1. C<sub>2</sub>SSc<sub>4</sub> (R-3m): r2SCAN E<sub>form</sub> -1.13 eV per atom
2. BaBi<sub>2</sub>Cd (I4/mmm): r²SCAN+rVV10 E<sub>form</sub> -0.67 eV per atom
3. AlGa<sub>2</sub>InO<sub>6</sub> (Pna2<sub>1</sub>): r2SCAN E<sub>form</sub> -2.29 eV per atom
4. CsGaS<sub>2</sub>-mC16 (C2/c): r²SCAN+rVV10 E<sub>form</sub> -1.26 eV per atom
5. Be<sub>3</sub>Te<sub>4</sub>Zn (P-43m): r²SCAN+rVV10 E<sub>form</sub> -0.46 eV per atom
6. La<sub>2</sub>Ni<sub>2</sub>Zn (Immm): r²SCAN+rVV10 E<sub>form</sub> -0.31 eV per atom
7. CS<sub>2</sub>Tm<sub>3</sub> (Immm): r2SCAN E<sub>form</sub> -1.82 eV per atom
8. B<sub>2</sub>Fe<sub>5</sub>Ge (I4/mcm): r²SCAN+rVV10 E<sub>form</sub> -0.18 eV per atom